Calculated properties

1. TaZrS4, neutral zirconium-site vacancy (VZr) in a sheet, 36-atom cell, from the pure elements: SevenNet-l3i5 (machine-learned potential) defect formation enthalpy ΔH_f 4.41 eV
2. monoclinic Ge2SiN4 (space group #9), neutral germanium interstitial (Ge_{i}), 28-atom cell, from the pure elements: r2SCAN+D3(BJ) (remark: doubtful: it includes the strain energy of another functional's geometry) defect formation enthalpy ΔH_f 8.28 eV
3. W4S3O5, neutral sulfur-site vacancy (VS) (site 1 of 2) in a sheet, 36-atom cell, from the pure elements: PBEsol defect formation enthalpy ΔH_f 2.66 eV
4. monoclinic GeSi11 (space group #8), neutral silicon-site vacancy (VSi) (site 1 of 11), 36-atom cell, Ge-rich: r2SCAN (remark: doubtful) defect formation enthalpy ΔH_f 3.65 eV
5. cubic AlIr3 (space group #221), neutral aluminum-on-iridium antisite defect (AlIr), 32-atom cell, Ir-rich: LDA (remark: doubtful: it includes the strain energy of another functional's geometry) defect formation enthalpy ΔH_f 0.32 eV
6. rutile CrO2 (space group P42/mnm), neutral Cr vacancy, 24-atom cell, O-rich: PBEsol defect formation enthalpy ΔH_f 0.37 eV
7. monoclinic PtTiSi2 (space group #6), neutral silicon-on-platinum antisite defect (SiPt) (next to 6 Si and 4 Ti), 32-atom cell, from the pure elements: PBE (remark: doubtful: it includes the strain energy of another functional's geometry) defect formation enthalpy ΔH_f 2.03 eV
8. CaF2 (space group Fm-3m), neutral F vacancy, 24-atom cell, Ca-rich: PBE (remark: doubtful: it includes the strain energy of another functional's geometry) defect formation enthalpy ΔH_f 1.07 eV
9. rhombohedral SnSi5C6 (space group #146), neutral silicon-site vacancy (VSi) (site 3 of 3), 24-atom cell, from the pure elements: SevenNet-0 (machine-learned potential) defect formation enthalpy ΔH_f 7.98 eV
10. cubic InHf3N4 (space group #221), neutral nitrogen-site vacancy (VN) (next to 6 Hf), 32-atom cell, from the pure elements: PET-OMat-S (machine-learned potential) defect formation enthalpy ΔH_f 3.69 eV
11. orthorhombic ordered Ge0.5Si0.5O2 (space group #65), neutral oxygen-site vacancy (VO) (next to 2 Ge and 1 Si), 24-atom cell, from the pure elements: r2SCAN defect formation enthalpy ΔH_f 5.16 eV
12. zinc blende Si0.5Ge0.5 (space group #216), neutral germanium-on-silicon antisite defect (GeSi), 32-atom cell, Si-rich: PBE (remark: doubtful: it includes the strain energy of another functional's geometry) defect formation enthalpy ΔH_f -0.07 eV
13. inverse perovskite LiSrH3 (space group Pm-3m), neutral Li vacancy, 40-atom cell, from the pure elements: PBEsol defect formation enthalpy ΔH_f 2.97 eV
14. Hg6Se5Te (space group P3m1), neutral Hg vacancy (site 3 of 6), 36-atom cell, from the pure elements: PBE+D3(BJ) (remark: doubtful: it includes the strain energy of another functional's geometry) defect formation enthalpy ΔH_f 1.74 eV
15. rhombohedral ordered ZnSn0.5Ge0.5O3 (space group #146), neutral germanium-site vacancy (VGe), 40-atom cell, from the pure elements: LDA defect formation enthalpy ΔH_f 10.49 eV
16. BeCd3S2Se2 (space group P3m1), neutral S-on-Se antisite (next to 3 Be and 1 Cd), 32-atom cell, from the pure elements: PBEsol defect formation enthalpy ΔH_f 0.00 eV